Computed values

HSE06 at r2SCAN's lattice run on wurtzite GaN [P63mc], As on N's site next to interstitial H, charge -1, Cs symmetry finished: bond length H-Ga (the shortest at the defect) = 1.619 Å